DFT results

Formula	Space group	Case	Theory	Remark	Result	measured
Cu3AsS4	#215	Mn_Cu center, 1 in 12	PBEsol+DMFT	-	maximum long-time d-shell magnetic moment in the paramagnetic phase 4.310 μ_B; maximum short-time (τ = 0) d-shell moment 4.371 μ_B	-
LiTl4F5	#87	S_F center (2-fold site), 1 in 15	SevenNet-l3i5 (machine-learned potential)	-	ΔE_sub 4.56 eV	-
zinc telluride (ZnTe)	#136	(100) facet, 7.4 Å film	vdW-DF2	-	E_vac − E_VBM 5.40 eV	ZnTe (F-43m): ionisation energy = 5.79 eV
MgHf3N	#63	(110) facet, 6.3 Å film	BEEF-vdW	-	theoretical energy gap 0.00 eV	-
Ag2AsS3	#8	Se_S center (next to 2 Ag and 2 As), 1 in 15	DFT-r2SCAN	-	a-axis lattice constant 7.018 Å; unit-cell parameter b 11.54 Å; cell parameter along the c axis 4.395 Å; atomic volume change ΔΩ/Ω0 1.483 %	-
In2ZrSe3	#11	2D form, 1 layer	r2SCAN+rVV10+SOC	-	E_vac − E_VBM 4.40 eV	-
RbNa2SbO4	I222	-	DFT-PBEsol	doubtful	mh* (harmonic average over directions) 3.244 mₑ	-
Ta3Al2C	P4132	Ni substituting for Al, 1 in 16	DFT-PBEsol	-	theoretical highest occupied to lowest unoccupied eigenvalue gap 0.000 eV	-
Cs2CO3	P21/c	neutral C vacancy, 24-atom cell	DFT-r2SCAN	-	theoretical largest energy gap near the Fermi level 2.525 eV; theoretical highest occupied to lowest unoccupied eigenvalue gap 2.525 eV	-
Nb2NiSi2	Immm	-	rVV10	-	formation energy from the elements -0.64 eV/atom	-
BaLaPd2Sb2	P-3m1	-	DFT-PBEsol	-	volume 26.9 A^3/atom	-
BaSr3Sb2O	#107	-	DFT-r2SCAN	-	bulk modulus 40 GPa	-
Hf3ZrNi4Ge4	#6	-	DFT-r2SCAN	-	average DOS within approximately ±0.4 eV of the Fermi level 0.370 states/eV per atom; excess enthalpy over a mechanical mixture of Pnma HfNiGe and Pnma ZrNiGe 0.489 meV/atom	-
chromium monogermanide (CrGe)	-	(10-10)-cut slab, about 12 Å thick	HISS	-	average DOS within approximately ±0.2 eV of the Fermi level 0.346 states/eV per atom	-
Y4SiPTe2	#10	Sn_Si center, 1 in 4	DFT-HSE06	-	ΔE_sub 0.49 eV	-
Zr4Zn2S	#12	(100) facet, 13.3 Å film	DFT-PBEsol	-	workfunction 3.70 eV	-
Ca2MgAl3	R-3m	Sn substituting for Al, 1 in 24	DFT-r2SCAN	-	a-axis lattice constant 5.795 Å; cell parameter along the c axis 14.04 Å; mean distance between the dopant and its 6 nearest neighbours 2.980 Å; atomic volume change ΔΩ/Ω0 0.670 %	-
ScAuCuGa	F-43m	-	DFT-HSE06	-	average DOS within approximately ±0.4 eV of the Fermi level 0.263 states/eV per atom	-
ZrCuGeAs	#129	Zn_Cu center, 1 in 8	DFT (LDA)	-	average DOS within approximately ±0.4 eV of the Fermi level 0.253 states/eV per atom	-
Zn3HgS4	#186	-	HSE12s	doubtful: it includes the strain energy of another functional's geometry	excess enthalpy over a mechanical mixture of P63mc ZnS and P63mc HgS 8.781 meV/atom	-
GaAlAsSb	#160	Pb_Ga center (next to 4 As), 1 in 8	DFT-PBEsol	-	ΔE_sub 1.21 eV	-
Cu2CdSiS2Se2	Fmm2	I substituting for Se, 1 in 8	r2SCAN+D3(BJ)	doubtful: it includes the strain energy of another functional's geometry	ΔE_sub 2.04 eV	-
Ba2GeNAs	#11	V_As^0 center, 40-atom cell	DFT-HSE06	-	theoretical largest energy gap near the Fermi level 0.395 eV; theoretical highest occupied to lowest unoccupied eigenvalue gap 0.000 eV	-
NbMo8	#139	Nb_Mo^0 center (next to 8 Mo), 27-atom cell	DFT-PBEsol	-	average DOS within approximately ±0.4 eV of the Fermi level 0.608 states/eV per atom	-